Simulation summary

## diamond cubic Si [Fd-3m, no. 227], (Se_Si–Va_Si) defect complex, charge +1, spin 1/2, about Cs symmetry, nucleus: Si with 3 Si at 2.34 Å, with the most spin
DD-PBE0 on HSE06 geometries results
remark: the isotropic part lacks core polarization
isotropic hyperfine interaction with the ²⁹Si nucleus: -261 MHz
silicon-29 dipolar hyperfine coupling constant (A∥ − A_iso)/2: -51.8 MHz